Calculated properties

r2SCAN molecular dynamics run on InGaZnO4 (IGZO), O primary knock-on atom (PKA), layered, Ga/Zn-ordered structure, axes b < a < c, bonded to 3 In and 1 Zn, 182-atom cell at 0 K, kicked along [-0.74 1 -0.52], 51° from pointing at a bonded neighbour, on a line that passes 0.7 Å from the Ga atom 3.8 Å ahead, one trajectory after a recoil of 17.2 eV (remark: may be off, as a trajectory didn't conserve energy well) finished: closest In-In approach in the cell = 3.08 Å, closest In-O approach in the cell = 1.76 Å, closest In-Zn approach in the cell = 2.98 Å, closest O-O approach in the cell = 1.33 Å, closest O-Zn approach in the cell = 1.62 Å, closest Zn-Zn approach in the cell = 2.82 Å